Calculated properties

* Al7InB2N4As6 (Pm, monoclinic): DFT (PBEsol) (remark: doubtful: the cell and its end members may not have kept one structure) mixing energy relative to In4BN2As3 and Al4BN2As3 in the R3m structure -24.55 meV per atom
* Al2In2BN2As3 (Pm, monoclinic): DFT (r2SCAN) (remark: doubtful: it includes the strain energy of another functional's geometry) mixing energy relative to In4BN2As3 and Al4BN2As3 in the R3m structure 3.337 meV per atom